* amorphous oxide with a metal composition of In:Ga:Zn = 1:3:6, O atom (bonded to 1 Ga and 3 Zn at 1.87 to 2.08 Å), melt-quench model no. 2, without defects: LAK on r2SCAN geometries (remark: such values missed their lab check; a learned potential made the glass) oxygen-17 quadrupolar coupling C_Q 1.92 MHz
* InGaZnO$_{4}$ quenched into the amorphous state at 3 K ps⁻¹, O atom (bonded to 4 In; 3.81 Å from the defect) at an O vacancy (charge 0; the missing O was bonded to 1 In, 1 Ga and 2 Zn; nearest metals Ga at 1.6 Å, Zn at 1.9 Å, Zn at 2.5 Å, In at 2.5 Å and Ga at 3.5 Å): r²SCAN (remark: such values missed their lab check; a learned potential made the glass) oxygen-17 quadrupolar coupling C_Q 1.91 MHz, η (EFG) 0.04
* amorphous oxide with a metal composition of In:Ga:Zn = 2:1:1, O atom (bonded to 2 Ga and 1 Zn; to 1 In, 2 Ga and 1 Zn without the defect; 1.97 Å from the defect) at interstitial H (charge -1; as a hydroxyl; nearest metals Ga at 2.4 Å, Ga at 2.7 Å, In at 2.7 Å, Ga at 2.8 Å and Ga at 3.1 Å): r²SCAN (remark: such values missed their lab check; a learned potential made the glass; the structure isn't a minimum in HSE06; it may ionize in a larger cell; metals trap two of the electrons, and in HSE06 such forms are almost never as stable as charge +1) oxygen-17 quadrupolar coupling C_Q 3.95 MHz, η (EFG) 0.88
* amorphous In-Ga-Zn oxide (In:Ga:Zn = 10:1:1), O atom (neighbours Ga at 1.89 Å (which has 4 O), In at 2.14 Å (5 O), In at 2.26 Å (5 O), Zn at 2.28 Å (4 O); 2.5 Å from the defect) at an O vacancy holding one H (charge +1; as H on metal; the missing O was bonded to 2 In, 1 Ga and 1 Zn; nearest metals In at 2.1 Å, Zn at 2.2 Å, In at 2.2 Å, Ga at 2.4 Å and In at 3.6 Å): LAK on r2SCAN geometries (remark: such values missed their lab check; a learned potential made the glass) oxygen-17 quadrupolar coupling C_Q -2.99 MHz, η (EFG) 0.46
* amorphous InZnO_x (In/Zn = 5/1), O atom (bonded to 3 In and 1 Zn; to 2 In and 2 Zn without the defect; 2.86 Å from the defect) at an O vacancy holding one H (charge +1; as H on metal; the missing O was bonded to 4 In and 1 Zn; nearest metals Zn at 1.9 Å, In at 2.4 Å, In at 2.6 Å, In at 2.8 Å and In at 2.8 Å): LAK on r2SCAN geometries (remark: such values missed their lab check; a learned potential made the glass) oxygen-17 quadrupolar coupling C_Q -2.14 MHz
* amorphous InGaO_x (In/Ga = 1/1), O atom (bonded to 1 In and 2 Ga at 1.81 to 2.16 Å) (the higher in coupling of 2 such), melt-quench model no. 4, without defects: r2SCAN with semicore states (remark: such values missed their lab check; a learned potential made the glass) oxygen-17 quadrupolar coupling C_Q 5.38 MHz
* amorphous oxide with a metal composition of In:Ga:Zn = 1:3:2, O atom (bonded to 3 In and 1 Ga; 3.89 Å from the defect) at an O vacancy holding one H (charge +1; as H on metal; the missing O was bonded to 1 In and 3 Ga; nearest metals Ga at 1.6 Å, Ga at 2.3 Å, In at 2.4 Å, Ga at 2.5 Å and Ga at 3.1 Å): r²SCAN (remark: such values missed their lab check; a learned potential made the glass) oxygen-17 quadrupolar coupling C_Q -2.61 MHz, η (EFG) 0.82
* amorphous oxide with a metal composition of In:Ga:Zn = 4:2:3, O atom (bonded to 1 In and 2 Ga; 3.14 Å from the defect) at interstitial H (charge -1; as a hydroxyl; nearest metals Ga at 2.3 Å, Zn at 2.5 Å, Zn at 2.5 Å, Zn at 2.5 Å and Ga at 2.6 Å): HSE06 on r2SCAN geometries (remark: such values missed their lab check; a learned potential made the glass; it may ionize in a larger cell; metals trap two of the electrons, and in HSE06 such forms are almost never as stable as charge +1) oxygen-17 quadrupolar coupling C_Q -4.33 MHz